Titanium replacing silicon at the carbon core of the Lomer edge dislocation in SiC [F4̄3m, cubic] (Burgers vector 1/2⟨110⟩, line along ⟨110⟩, glide plane (001), core structure: 5/7 ring, one defect per 12.3 Å of line) was studied in HSE06 on r2SCAN geometries (remark: the same calculation in r2SCAN missed its lab check in Si; the crystal between the cell's cores is strongly sheared), where its binding energy to the dislocation (positive = attractive) at a Fermi level 0.34 eV above the VBM equals 1.30 eV and its binding energy to the dislocation (positive = attractive) at a Fermi level 2.18 eV above the VBM equals 1.30 eV.
Interstitial Cu at the P core of the 30° Shockley partial in InP [F-43m] (Burgers vector 1/6⟨112⟩, line along ⟨110⟩, glide plane (111), core structure: glide set, with its core atoms paired along the line, one defect per 16.7 Å of line) was studied in dielectric-dependent r2SCAN hybrid on r2SCAN geometries (remark: the same calculation in r2SCAN missed its lab check in Si; includes the potential of a charged line, which depends on the cell), where its dislocation binding energy with the Fermi level at the middle of the band gap, positive if attractive, defect charge +1 in the bulk and -1 at the dislocation core equals 0.80 eV.
Al_Ga at the Ga core of the 90° Shockley partial dislocation in gallium arsenide GaAs [F4̄3m, cubic] (Burgers vector 1/6⟨112⟩, line along ⟨110⟩, glide plane (111), core structure: glide set, with the double-period reconstruction, one defect per 16.0 Å of line) was studied in HSE06 on r2SCAN geometries (remark: the same calculation in r2SCAN missed its lab check in Si), where its defect–dislocation interaction energy at defect charge q = 0, with attraction counted as positive equals 0.02 eV.
Within HSE06 on r2SCAN geometries, interstitial Ga at the perfect screw dislocation in Si [Fd-3m] (Burgers vector 1/2⟨110⟩, line along ⟨110⟩, core structure: glide set, reconstructed with a double period, one defect per 15.4 Å of line) (remark: the same calculation in r2SCAN missed its lab check) is found to have a dislocation binding energy with the Fermi level at the middle of the band gap, positive if attractive, defect charge +1 in the bulk and 0 at the dislocation core of 1.46 eV and a defect–dislocation interaction energy at defect charge q = +1, with attraction counted as positive of 1.37 eV.